crystal  case  method  remark  result
amorphous SiO<sub>2</sub> surface with 4.1 OH nm⁻²  etch step (*O)3SiF + H2O(g) → (*O)2SiF(OH) + *OH (H2O breaking the Si-O back bond), starting geometry around one Si atom: Si-F bond of 1.58 Å, Si-O bonds of 1.60, 1.61 and 1.64 Å, in a cell of 1.45 nm²  transition-state theory on HSE06-D3(BJ)//r²SCAN+rVV10  r2SCAN+rVV10 missed its lab check on barriers; a higher saddle may lie on the way; one patch of a glass that a learned potential made; one site of one small amorphous model; the reference surface relaxed to a lower form; the surface is metastable, as it has a lower form  lg(r/s⁻¹) per free surface site at 25 °C, starting from the gas at a pressure of 1 Torr -9.8; lg(r/s⁻¹) per free surface site at 250 °C, starting from the gas at a pressure of 1 Torr -5.1; lg(r/s⁻¹) per free surface site at 600 °C, starting from the gas at a pressure of 1 Torr -2.4; log10(k/s⁻¹) from the adsorbed state at 25 °C -8.8; log10(k/s⁻¹) from the adsorbed state at 250 °C 0.1; log10(k/s⁻¹) from the adsorbed state at 600 °C 4.7
dimer-reconstructed Si(100)-(2×1) surface with each dimer atom capped by one Br  etch step (*Si)2(*SiBr)SiBr + Br2(g) → (*Si)2SiBr2 + *SiBr2 (Br2 breaking the Si-Si dimer bond), cell area 1.18 nm²  transition-state theory on HSE06-D3(BJ)//r²SCAN+rVV10 with a ωB97M-V cluster correction  r2SCAN+rVV10 missed its lab check on barriers; a lower path may exist  lg(r/s⁻¹) per free surface site at 25 °C, starting from the gas at a pressure of 1 Torr -15.1; lg(r/s⁻¹) per free surface site at 250 °C, starting from the gas at a pressure of 1 Torr -7.8; lg(r/s⁻¹) per free surface site at 600 °C, starting from the gas at a pressure of 1 Torr -3.8; log10(k/s⁻¹) from the adsorbed state at 25 °C -7.9; log10(k/s⁻¹) from the adsorbed state at 250 °C 0.6